We ran LAK ΔSCF on r²SCAN geometries on an O atom (of a hydroxyl; neighbours Ga at 1.96 Å (which has 4 O), In at 2.27 Å (6 O), In at 2.30 Å (6 O); H at 1.001 Å; 1.0 Å from the defect) at interstitial H (charge +1; as a hydroxyl; nearest metals Zn at 2.4 Å, In at 2.6 Å, Ga at 2.6 Å, In at 2.8 Å and In at 3.1 Å) in amorphous indium gallium zinc oxide with an atomic ratio of In:Ga:Zn = 5:1:3 (remark: a learned potential made the glass; without the cell's charged background, about 0.2 eV higher per unit of positive charge) and found that its O 1s core-level binding energy shift relative to the O average in the defect-free film is 1.81 eV.
When the gas-phase dissociative electron attachment e⁻ + InCl3(NHMe2) → InCl2(NHMe2) + Cl⁻ is calculated with B2GP-PLYP-D3(BJ)//ωB97X-D3(BJ) (remark: not checked against measurements), the thermodynamic threshold energy at 0 K is 0.53 eV.
We ran r²SCAN+rVV10 on wurtzite-structure GaN with 33.3% of its cation sites occupied by La ((0001) film, equibiaxial strain -3%, one SQS realization (Ga32La16N48), single polarization domain) (remark: not checked against measurements) and found that its 31 component of the piezoelectric stress tensor e is -1.01 C m⁻², its 15 component of the piezoelectric stress tensor e is -0.80 C m⁻² and its effective piezoelectric stress coefficient e31,f of a clamped film is -0.74 C m⁻².
We ran r²SCAN+rVV10 with PBEsol's Born charges and ε∞ on TiO2 in the rutile structure ((101) film strained 50% of the way to the lattice of SnO2, space group P1, the ideal rutile cell's axes, single domain at 0 K and fixed strain) (remark: this method missed its lab check; its symmetry isn't settled; undoped rutile TiO2 comes out much too soft) and found that its Tr(ε_static)/3 is 254, its static dielectric constant perpendicular to the film is 235, its ε_a(0) is 190, its static ε_r along b is 172 and its total (ionic + electronic) dielectric constant in the c direction is 400.
We ran DD-PBE0 on HSE06 geometries on a H interstitial (H_i) in silicon (charge 0, spin 1/2, about D3d symmetry, nucleus: Si with 4 Si at 2.35 to 2.36 Å, 4.15 Å from the atom with the most spin, mean of 6 alike) (remark: this charge is never the stable one; probably depends on the cell's size; the isotropic part lacks core polarization) and found that its ²⁹Si isotropic hyperfine coupling constant is -6.64 MHz and its ²⁹Si anisotropic hyperfine parameter b (with A∥ = a + 2b) is -0.06 MHz.
When the gas-phase reaction Si2H6 → SiH2(SiH3) + H is calculated with PBE0-D3(BJ), the bond dissociation enthalpy, ΔH_298 is 353.7 kJ/mol and the reaction entropy at 298 K and 1 bar is 133 J/(mol K).
When F⁻ formation from gaseous RuOF4 by electron-induced ion-pair dissociation, leaving RuOF3⁺ is calculated with ωB97M-V//ωB97X-D3(BJ) (remark: not checked against measurements), the thermodynamic threshold energy at 0 K is 10.58 eV.
We ran ωB97M-V//ωB97X-D3(BJ) on the gas-phase dissociation Zr(OMe)4(OH2)⁻ (in loosely held pieces) → Zr(OMe)3(OH2)⁻ + OCH3 (remark: not checked against measurements; the ion is at best metastable) and found that its ΔE of dissociation at 0 K is 4.24 eV.
When O_i defect in amorphous In-Ga-Zn oxide, cation ratio In:Ga:Zn = 1:4:1 (site that forms a peroxide in charge state 0, with one O bonded to Ga at 1.90 Å and Zn at 2.00 Å and the other to Ga at 2.00 and 2.18 Å) is calculated with r2SCAN meta-GGA (remark: a learned potential made the glass; not checked against measurements, and a related check on crystals missed; the RPA puts such levels lower in energy; one site in one model), the trap depth E_c − E_t (0/2-) is 1.48 eV.
We ran HSE06 hybrid DFT on a Si interstitial (Si_i) in tetragonal lead titanium oxide (space group P4mm) (remark: a lower state may be missing; this method missed its lab check on levels) and found that its zero-phonon line for hole capture in charge state +3 is 2.24 eV, its lattice relaxation energy for hole capture by the +3 charge state is 0.93 eV, its average vibrational quantum for hole capture by a center of charge +3 is 55 meV, its lower bound on the HR factor for hole capture at charge +3 is 17.0, its classical barrier for nonradiative hole capture in charge state +3 is 0.46 eV and its peak emission energy E_em for hole capture at charge +3 (if radiative) is 1.31 eV.
When RP Sr3Ti2O7 ((001)-oriented film under +0.5% biaxial strain, space group I4/mmm, axes of the ideal Ruddlesden-Popper cell with a ≤ b) is calculated with PBEsol on r²SCAN+rVV10 geometries (remark: not checked against measurements), the mean Born dynamical charge of strontium in the a direction is 2.44 e, the ⟨Z*_bb⟩ of Sr is 2.44 e, the mean cc component of the Born effective charge tensor of Sr is 2.69 e, the mean Born dynamical charge of titanium in the a direction is 7.03 e, the ⟨Z*_bb⟩ of Ti is 7.03 e and the mean cc component of the Born effective charge tensor of Ti is 5.89 e.
When an In atom (bonded to 5 O; 3.85 Å from the defect) at an O vacancy holding two H (charge +2; as one H on metal and a hydroxyl; the missing O was bonded to 2 In and 2 Zn; nearest metals Zn at 1.9 Å, Zn at 2.0 Å, In at 2.3 Å, In at 2.7 Å and Ga at 3.5 Å) in reduced-density amorphous InGaZnO4 (ρ = 5.24 g cm⁻³) is calculated with LAK on r²SCAN geometries (remark: such values missed their lab check, which had only other elements; a learned potential made the glass; the sign means little, as η is near 1), the ¹¹⁵In C_Q is 239 MHz.
We ran r2SCAN meta-GGA on Ru at the Σ5 (310)[001] symmetric tilt grain boundary in fcc Cu (one solute atom per 0.81 nm²) (remark: only its sign was checked against measurements) and found that its Rice-Wang change in work of separation per solute atom, solute left in its as-cleaved position (negative if embrittling) is 0.90 eV and its change in ideal work of separation per area, solute remaining where cleavage leaves it is 0.18 J/m².
We ran r²SCAN-D4/SMD//B3LYP-D4 on the aqueous cleavage of the Si-O bond of Si(OH)2-O in the ring Si(OH)2O(Si(OH)2O)3 (a cluster model of SiO2) by water (associative reaction in pure water with 3 more waters included explicitly, alternative to the lowest route found) (remark: this method missed its lab check) and found that its overall free-energy barrier ΔG‡ (25 °C, largest climb from the reactants or any earlier minimum) is 79.6 kJ/mol.
When V_Ir at an edge dislocation with Burgers vector 1/2⟨110⟩ in cubic iridium (space group Fm-3m) (dislocation with b = 1/2⟨110⟩ lying along ⟨112⟩ in the (111) slip plane, defect–image distance 9.4 Å along the line) is calculated with GGA-PBEsol (remark: the same calculation in r2SCAN missed its lab check in other metals), the E_b to the dislocation, positive if attractive is 0.98 eV.
We ran harmonic transition-state theory on RPBE//rev-vdW-DF2 on the reaction CNH2* → CNH* + H* on Hf/N-terminated HfN(100) (remark: the program warned about an electronic state) and found that its log10 k_fwd (s⁻¹) at 200 °C is 7.8, its log10 k_fwd (s⁻¹) at 300 °C is 8.7, its log10 k_fwd (s⁻¹) at 400 °C is 9.4 and its log10 of the reverse rate constant in s⁻¹ at 300 °C, per site at unit coverages is -3.0.
When molecular O2 at an interstitial site in a-In-Ga-O (In:Ga atomic ratio 1:2) (at a site next to a void, relaxing in charge state 0 to triplet O2 with one O–In bond of 2.61 Å and the other O not bonded to any metal) is calculated with DD-PBE0 (remark: a learned potential made the glass; not checked against measurements, and a related check on crystals missed; one site in one model), the trap depth E_c − E_t (0/2-) is 1.13 eV, the trap depth E_c − E_t (0/-) is 1.21 eV and the trap depth E_c − E_t (-/2-) is 1.05 eV.
We ran r2SCAN meta-GGA on an O atom (bonded to 1 In, 1 Ga and 1 Zn; 3.59 Å from the defect) at interstitial H (charge -1; as a hydroxyl; nearest metals Ga at 2.4 Å, Ga at 2.5 Å, Ga at 2.5 Å, Ga at 2.7 Å and In at 3.3 Å) in amorphous indium gallium zinc oxide with an atomic ratio of In:Ga:Zn = 1:3:2 (remark: not checked against measurements; a learned potential made the glass; it may ionize in a larger cell; metals trap two of the electrons, and in HSE06 such forms are almost never as stable as charge +1; without the cell's charged background, about 0.2 eV higher per unit of positive charge; with the core hole its sign may differ) and found that its O 1s binding energy shift in the initial-state approximation, relative to the O mean in the pristine film is -0.01 eV and its ΔE_B(O 1s, initial state) with respect to the same site in the defect-free cell is 0.58 eV.
When hexagonal SrAg5 (space group P6/mmm) (monocrystalline with (10-10) top facet, current flow along [0001], zero surface specularity) is calculated with r²SCAN + a Boltzmann size-effect model (remark: not checked against measurements; its bulk resistivity comes from a calculation that missed its lab check), the electrical resistivity as a 5 nm thin film at 295 K is 10.1 μΩ·cm, the electrical resistivity as a 10 nm thin film at 295 K is 7.52 μΩ·cm and the electrical resistivity as a 20 nm thin film at 295 K is 6.08 μΩ·cm.
When the complexed product pair [Si(OH)(OSiH3)3···CH3NH2] from the reaction of NH3 with Si(OCH3)(OSiH3)3 in the gas phase (singlet; second reactant: a molecular model of a methoxy group; surface modeled: silica) is calculated with r²SCAN-D4//ωB97X-D3(BJ) (remark: not checked against measurements), the enthalpy relative to the separated reactants at 298 K is -54.1 kJ/mol.
When O2 on the Ni/Si-terminated NiSi(010) surface (b < a < c setting) is calculated with r²SCAN+rVV10//rev-vdW-DF2 (remark: the same calculation in rev-vdW-DF2 missed its lab check on binding energies; some starts fell apart, so it may be short-lived), the harmonic free energy of adsorption at 10 Pa and 200 °C is -2.21 eV, the harmonic free energy of adsorption at 10 Pa and 300 °C is -1.96 eV and the harmonic free energy of adsorption at 10 Pa and 400 °C is -1.72 eV.
We ran HISS on a Ga dangling bond (backed by three N) with Si in place of the Ga near the interface of SiO2 on the polar faces of GaN (0.6 Å deep in GaN, interface 1, Ga-face (0001) GaN/SiO2) (remark: one site in one model; the same calculation in HSE06 missed its lab check) and found that its Fermi level position above the GaN VBM where the stable charge state changes between +2 and +1 is 2.32 eV and its Fermi level position above the GaN VBM where the stable charge state changes between +1 and 0 is 3.30 eV.
When the reaction Al(CH3)(Cp)* → Al(Cp)* + CH3* on Al/Rh-terminated RhAl(110) is calculated with r²SCAN+rVV10//rev-vdW-DF2 (remark: this method puts whole depositions too far uphill), the reaction energy with each species adsorbed separately is 0.21 eV.
When the band of the O-H stretch of hydrogen-bonded OH2 bonded to Al (the 2nd highest in wavenumber of 6 such; one mode per cell) on AlN(0001) with 0.75 ML OH and 0.25 ML H2O on the top-layer Al atoms (in-plane cell area of 1.0 nm²) is calculated with r²SCAN+rVV10 (remark: the slab has an unscreened polarization field; noisy force constants), the Cartesian force constant of the bonded pair projected onto the bond axis is 32.7 eV/Å².
We ran RPBE//rev-vdW-DF2 on the reaction Rh(cyclo[CH2CH2CHCHCH2CHCHCH])(EtCp)* → Rh(EtCp)* + cyclo[CH2CH2CHCHCH2CHCHCH]* on Rh(111) (remark: this method puts whole depositions too far uphill) and found that its reaction energy with each species adsorbed separately is -0.81 eV.
We ran r2SCAN meta-GGA on Hf0.5Zr0.5O2 (polar orthorhombic Pca2₁) doped with Co on 6.25% of the cation sublattice and charge-balanced by vacancies on 3.12% of O sites (σ = 0, one Hf15Zr15Co2O62 SQS supercell, coherent polarization reversal with polar/spacer layer exchange) (remark: not checked against measurements) and found that its ΔE_sw (switching barrier) is 46.6 meV per formula unit, its energy difference between the reversed and initial states at fixed dopant positions is 33.5 meV per formula unit and its switched charge density along c divided by two (P_s) is 43.5 μC/cm².
When a superlattice built from repeated rutile TiO2/SnO2 (100) bilayers (Pc phase at zero stress, repeating sequence of 2 and 2 cation layers, referred to the undistorted rutile axes) is calculated with GGA-PBEsol (remark: not checked against measurements), the a is 4.693 Å, the lattice constant b is 4.685 Å, the cell parameter along the c axis is 3.090 Å, the V_cell/Z is 33.97 Å³ and the largest cell-angle deviation Δθ_max from 90° is 0.1 degrees.
We ran r2SCAN meta-GGA on a Zr self-interstitial (Zr_i) in cubic zirconium trialuminide (space group Pm-3m) (remark: this method missed its lab check on diffusion in compounds) and found that its migration energy ΔE_m is 2.00 eV and its activation energy for diffusion (formation + migration), stoichiometric crystal at 300 °C is 5.47 eV.
When Si–N bond rupture upon HF attack on the silicon nitride model compound Si(NH2)F2-NH2 in aqueous media (with 3 extra explicit water molecules and 1 M etchant, via an associative route) is calculated with ωB97M-V/SMD//B3LYP-D4 (remark: this method missed its lab check), the ΔG_RC relative to isolated reactants (T = 25 °C) is 28.8 kJ/mol, the Gibbs energy of activation for TS1 measured from the separated reactants (Si-O formation and H transfer, 25 °C) is 38.2 kJ/mol, the G_rel of the 1st intermediate (adduct, T = 25 °C, referenced to separated reactants) is 13.0 kJ/mol, the ΔG(TS2, 2 H transfers) vs. separated reactants at 25 °C is 22.4 kJ/mol, the relative Gibbs energy of the adduct INT2 (25 °C, separated reactants as zero) is -23.8 kJ/mol and the free energy at 25 °C of the third activated complex (2 hydrogen transfers) with the separated reactants taken as zero is -11.8 kJ/mol.
When Cd incorporated on the Si sublattice (Cd_Si) in α-quartz silicon dioxide (μ_tot(q = -1) = 1 μB, μ_tot(q = -2) = 0 μB) is calculated with HISS (remark: this method missed its lab check), the trap level E_t − E_v (-/2-) is 3.85 eV and the trap depth E_c − E_t (-/2-) is 5.12 eV.
When a Si dangling bond with two Ge back bonds and one O back bond near the interface between a HfO2/SiO2 stack and Si0.75Ge0.25(001) strained to the Si lattice constant (0.4 Å into the Si0.75Ge0.25 from interface 4, the lower (001) face of Si0.75Ge0.25 against SiO2, total charge 0, reaction: Si-H + H2O → Si-OH + H2) is calculated with r²SCAN + harmonic transition-state theory (remark: one path at one site in one model; only H's modes are counted; no tunnelling; not checked against measurements), the ratio of forward rate constants for H and D, k_f(H)/k_f(D), at 125 °C is 4.0 and the ratio of forward rate constants for H and D, k_f(H)/k_f(D), at 400 °C is 2.5.
We ran HSE06+D3(BJ)//r²SCAN+rVV10 on Ru_4/hydroxylated α-Al2O3(0001) with 15.3 μ-OH per nm² (minimum-energy configuration found, non-reacted with the surface) (remark: the same calculation in r2SCAN+rVV10 missed its lab check; rests on an intact structure that is metastable against reacting with the surface; its magnetic state differs between methods; the flat form isn't level) and found that its −E_form per atom of the adsorbed cluster, relative to isolated adatoms (positive = stable) is 1.68 eV.